* Si0.5Ge0.5(100) with Si–Ge dimers each carrying OH on the Si and H on the Ge, the OH alternating sides along the row, HfCl4 adsorbed, simulation cell cross-section 1.22 nm²: r²SCAN+rVV10 (remark: not checked against measurements; one random arrangement of the alloy) energy of molecular adsorption, with negative values meaning bound -1.21 eV
* clean W(110), bis(cyclopentadienyl)dihydridomolybdenum adsorbed on a full inhibitor layer of butanethiol (bound by BuSH → C4H9S* + ½ H2; 6.1 per nm²), simulation cell cross-section 1.48 nm²: rev-vdW-DF2//r²SCAN+rVV10 (remark: not checked against measurements) energy of molecular adsorption, with negative values meaning bound -0.31 eV
* wurtzite-type CoO(0001) surface with a bridging OH coverage of 5.7 nm⁻² (model of the native oxide of Co), MoO2Cl2 adsorbed on a full inhibitor layer of 3-hexyne (bound by hexyne + H* → C6H11*; 2.8 per nm²), less one molecule per cell,, simulation cell cross-section 1.40 nm²: r²SCAN+rVV10 (remark: not checked against measurements; includes a rearrangement of the surface) energy of molecular adsorption, with negative values meaning bound -2.21 eV
* clean TiN(100) surface, Mo(CO)6 adsorbed on a full inhibitor layer of hexafluoroacetylacetone (enol) (bound by Hhfac → C5HO2F6* + ½ H2; 2.8 per nm²), simulation cell cross-section 1.78 nm²: r²SCAN+rVV10 (remark: not checked against measurements; its electronic state is in doubt) energy of molecular adsorption, with negative values meaning bound -0.46 eV
* amorphous SiO2 with 4.1 OH per 100 Å² of surface, bis(1-dimethylamino-2-propoxo)nickel adsorbed on a full inhibitor layer of (dimethylamino)trimethylsilane (bound by SiMe3(NMe2) + H* → SiC3H9* + C2H7N; 2.8 per nm²), less one molecule per cell,, simulation cell cross-section 1.45 nm²: r²SCAN+rVV10 (remark: not checked against measurements; one patch of a glass that a learned potential made; the slab has a lower form) energy of molecular adsorption, with negative values meaning bound -0.94 eV
* clean Cu(111), tris(dimethylamino)silane adsorbed on a full inhibitor layer of butanethiol (bound by BuSH → C4H9S* + ½ H2; 6.1 per nm²), less one molecule per cell,, simulation cell cross-section 1.48 nm²: rev-vdW-DF2//r²SCAN+rVV10 (remark: not checked against measurements) energy of molecular adsorption, with negative values meaning bound -0.43 eV
* clean a-HfO2 surface, MoF6 adsorbed, simulation cell cross-section 1.19 nm²: optB88-vdW//r²SCAN+rVV10 (remark: not checked against measurements; a lower, reacted state exists; includes a rearrangement of the surface; one patch of a glass that a learned potential made) energy of molecular adsorption, with negative values meaning bound -2.63 eV
* clean Ru(0001), H2O adsorbed on a full inhibitor layer of 1,3-dimethylimidazol-2-ylidene (bound by IMe → C5H7N2* + ½ H2; 3.8 per nm²), simulation cell cross-section 1.57 nm²: rev-vdW-DF2//r²SCAN+rVV10 (remark: r2SCAN+rVV10 missed its lab check on layers' densities and losses) energy of molecular adsorption, with negative values meaning bound -0.44 eV